DFT results

Q: What does rSCAN give for a neutral Pt vacancy (next to 12 Pt) in Pt7Al [Fm-3m] (32-atom cell, Al-rich) (remark: doubtful: it includes the strain energy of another functional's geometry)?
A: The energy of formation is 0.75 eV.

Q: What does rVV10 give for a Vac_S⁰ center (next to 2 Pt and 1 V) in VPtS₄ [#12] (36-atom simulation cell, with respect to the elemental phases)?
A: The energy of formation is 1.39 eV.

Task: estimate the PBEsol result for a Seᵢ⁰ center in scandium(III) selenide [#15] (30-atom cell, Se-rich growth conditions).
Answer: energy of formation 1.06 eV

Task: estimate the r2SCAN result for a V_Mo⁰ center (next to 4 S and 2 Te) in ordered MoS₁.₅Te₀.₅ [#12] (24-atom simulation cell, with respect to the elemental phases) (remark: doubtful: it includes the strain energy of another functional's geometry).
Answer: energy of formation 4.89 eV

Task: estimate the r2SCAN result for a Hᵢ⁰ center in MnZnFe₄O₈ [#216] (28-atom simulation cell, with respect to the elemental phases) (remark: doubtful).
Answer: energy of formation 0.29 eV

Task: estimate the LDA result for a neutral Mo-on-W antisite in TaW2MoSe8 [P-6m2] (36-atom cell, from the pure elements) (remark: doubtful: it includes the strain energy of another functional's geometry).
Answer: energy of formation -0.38 eV

Task: estimate the r²SCAN+SOC result for a Sr_Ti⁰ center in Sr₂TiTaO₆ [#225] (40-atom simulation cell, with respect to the elemental phases).
Answer: energy of formation 5.02 eV

Task: estimate the PET-OMat-S (machine-learned potential) result for a Cuᵢ⁰ center in CsNbP₂O₈ [#12] (36-atom simulation cell, with respect to the elemental phases).
Answer: energy of formation 1.08 eV

Q: What does r2SCAN give for a V_Cu⁰ center in LaCu₄In [#216] (24-atom simulation cell, with respect to the elemental phases)?
A: The energy of formation is 0.87 eV.

Q: What does r²SCAN+D3(BJ) give for a Hfᵢ⁰ center in ordered Hf₀.₂₅Zr₀.₇₅O₂ [#21] (36-atom simulation cell, with respect to the elemental phases) (remark: doubtful: it includes the strain energy of another functional's geometry)?
A: The energy of formation is 3.82 eV.

Task: estimate the r2SCAN result for a Zn_Na⁰ center in NaZnP [#194] (24-atom simulation cell, with respect to the elemental phases).
Answer: energy of formation 2.57 eV

Q: What does HSE06 give for a V_Y⁰ center in Y₂ZnIn [#225] (32-atom simulation cell, with respect to the elemental phases) (remark: doubtful: it includes the strain energy of another functional's geometry)?
A: The energy of formation is 2.08 eV.